With r²SCAN, we obtain for cubic Ba2ZnFeO6 (Fm-3m) a mean spins with what they induce (Fe) of 3.99 μB.
Calculations on triclinic Ca4Mg3FeSi8O24 (P1) with r²SCAN+U yield a mean Bader charge (Ca) of 1.63 e, a mean Bader charge (Mg) of 1.77 e, a mean Bader charge (Fe) of 1.51 e, a mean Bader charge (Si) of 3.32 e and a mean Bader charge (O) of -1.66 e.